Simulation summary

- SnS₂ (tin disulfide), 2D sheet, uniaxial strain of +1% parallel to the shortest primitive vector: MACE-MPA-0 (machine-learned potential) energy relative to the unstrained structure 0.774 meV atom⁻¹, σ_2D (uniaxial, tensile positive) 0.616 N/m
- Ga₉Pt₂Y₃ (#71), ε_biax = +1% in the (100) plane: PET-MAD-S 1.6 (machine-learned potential) (remark: doubtful: the cell isn't fully relaxed) energy relative to the unstrained structure -17.47 meV atom⁻¹, avg. in-plane stress (+ = tension) 1.827 GPa
- Cr₂AgK₃O₈ (#164), shear strain of +2.25% between the [0001] and [1-100] directions: PET-MAD-S 1.6 (machine-learned potential) energy relative to the unstrained structure 0.302 meV atom⁻¹, τ 0.258 GPa
- Mn₂Ta Laves phase, ε_biax = -0.8% in the (0001) plane: CHGNet 0.3.0 (machine-learned potential) energy relative to the unstrained structure 0.763 meV atom⁻¹, avg. in-plane stress (+ = tension) -0.897 GPa
- TiHfSr₂O₆ (#87), ε_biax = +1.5% in the (001) plane: PBEsol energy relative to the unstrained structure 5.145 meV atom⁻¹, avg. in-plane stress (+ = tension) 4.554 GPa
- γ-cobalt orthosilicate, ε_biax = +2.4% in the (110) plane: PET-OMat-S (machine-learned potential) energy relative to the unstrained structure 11.21 meV atom⁻¹, avg. in-plane stress (+ = tension) 7.421 GPa
- AlIn₂Sc₃N₆ (#156), under biaxial strain of +1.5% in the (0001) plane, other dimensions fixed: CHGNet 0.3.0+D3(BJ) (machine-learned potential) energy relative to the unstrained structure 6.333 meV atom⁻¹, avg. in-plane stress (+ = tension) 5.570 GPa
- ZnMg₂O₃ (#164), ε_biax = -1.2% in the (0001) plane: rigid-ion Morse (force field) energy relative to the unstrained structure 3.136 meV atom⁻¹, avg. in-plane stress (+ = tension) -4.565 GPa